First-principles data

HSE12 run on CdMgSSe in Pm finished: calculated band gap = 2.80 eV
DFT-PBEsol run on GeSi7 in P1, substitutional Sb impurity at the Si site (Sb_Si) (site 6 of 14), 1 out of 28 finished: substitution energy = 0.80 eV
DFT (LDA) run on Ga4P3Sb in P63mc finished: calculated band gap = 0.46 eV
BEEF-vdW run on beta-gallium monosulfide in P63/mmc, substitutional Ni impurity at the S site (Ni_S), 1 out of 16 (remark: doubtful: it includes the strain energy of another functional's geometry) finished: substitution energy = 3.06 eV
DFT-PBEsol run on In7Rh4Y3 in P-1, neutral In self-interstitial (In_i), supercell of 28 atoms finished: DOS within ~0.4 eV of EF = 0.507 states/eV per atom
PET-OMat-S (machine-learned potential) run on Cd3SeTe3Zn in Pmm2, substitutional Ga impurity at the Cd site (Ga_Cd) (next to 1 Se and 3 Te), 1 out of 12 finished: substitution energy = 0.59 eV
DFT-r2SCAN run on Cl4KTl in I41/a, (001)-oriented surface, film thickness 11.3 Å finished: specific surface energy = 0.11 J/m²
DFT-HSE06 run on AgAl3Au2La12Zn6 in C2 finished: calculated band gap = 0.00 eV
r²SCAN+SOC run on Ti2GaC MAX phase in P63/mmc finished: calculated band gap = 0.00 eV
MS0 run on CuSeTl in P4/nmm (remark: doubtful: it includes the strain energy of another functional's geometry) finished: ΔEf = -0.17 eV/atom [measured: formation enthalpy -81.37 kJ/mol, or -0.2811 eV/atom (298 K, EMF)]
HISS run on AcOPZn in P4/nmm, (100)-oriented surface, film thickness 6.1 Å finished: calculated band gap = 1.58 eV
BEEF-vdW run on manganese diantimonide in Pa-3 (remark: doubtful: it includes the strain energy of another functional's geometry) finished: ΔEf = 0.08 eV/atom
DFT-HSE06 run on Rh2O3(II)-type diiron trioxide, (100)-oriented surface, film thickness 13.8 Å finished: max. atomic spin moment ms = 4.189 μB
DFT-PBEsol run on CdIn4Sb4Se in Cm, neutral Sb-on-In antisite (Sb_In) (site 4 of 4), supercell of 30 atoms (remark: doubtful) finished: total magnetic moment per cell = 0.217 μB, max. atomic spin moment ms = 0.023 μB
rVV10 run on TaMo3S4Se4 in Pm, sheet, 1 layer finished: DOS within ~0.2 eV of EF = 0.346 states/eV per atom
DFT-r2SCAN run on NaBaHgBi in F-43m finished: volume per atom = 33.8 Å3/atom
DFT-HSE06 run on Rh4Y3Zr in P4/mmm, neutral Zr vacancy (V_Zr), pure-element reservoirs, 32-atom supercell (remark: doubtful: it includes the strain energy of another functional's geometry) finished: ΔEf = 3.33 eV
DFT-r2SCAN run on Hf5In in P4/mmm, (110)-oriented surface, film thickness 4.4 Å finished: DOS within ~0.2 eV of EF = 0.977 states/eV per atom
DFT-PBEsol run on O4PtSn in Cmmm finished: ΔEf = -1.12 eV/atom
WC run on PdNi2Si2 in P4/mbm finished: DOS within ~0.4 eV of EF = 0.185 states/eV per atom
PET-MAD-S 1.6 (machine-learned potential) run on Hf5Rh4Ru in P4/mmm (remark: without LO-TO splitting) finished: maximum zone-center phonon frequency (no LO-TO splitting) = 184 cm-1
DFT-r2SCAN run on BeAg2SiTe4 in I-4, Zn substituting for Ag (site 1 of 2), 1 in 16 (remark: doubtful) finished: substitution energy = 0.55 eV
DFT-r2SCAN run on TiMnO4 in Cccm, neutral O vacancy (next to 1 Mn and 2 Ti), 36-atom cell finished: mean radial shift ⟨Δr⟩ of the defect's first neighbours (negative if inward) = 0.229 Å, maximum host-atom displacement = 0.321 Å
DFT-HSE06 run on Au4GaSb2Sn in I4/mmm, neutral Ga vacancy (V_Ga), supercell of 32 atoms finished: DOS within ~0.4 eV of EF = 0.391 states/eV per atom